First-principles data

Within LC-ωPBE-D3(BJ)/SMD//B3LYP-D4, In–As bond cleavage in In(OH)2(H2O)-AsH2 (InAs cluster model) by acetic acid in aqueous solution (3 additional explicit water molecules, 1 M etchant, pathway in which the metal first binds the incoming group) (remark: this method missed its lab check; the metal has fewer neighbors than in many solids, so may react far more easily than its film; the metal may hold too few waters; ωB97M-V's barriers on metals are below measured ones) is found to have a log10(k_Eyring/s⁻¹) per bond at 25 °C with 1 mol/L etchant of -2.1.

Within r2SCAN ΔSCF on r2SCAN+rVV10 geometries, a C atom (in C2H6Al; bonded to 3 H and Al; one of 2 alike) of the adsorbed product of the step S-H* + AlMe3 → S-AlMe2* + CH4 on zinc-blende ZnS(110) surface with one H2S for every top-layer Zn, a third of them dissociated into SH and H (at a coverage of 0.82/nm²) (remark: its lab check passed, but had no case like this; the surface is metastable, as it has a lower form; the product may have lower forms) is found to have a binding energy Eb of the carbon 1s level with respect to the vacuum level of the surface without adsorbates (calibrated to one measured line) of 288.08 eV.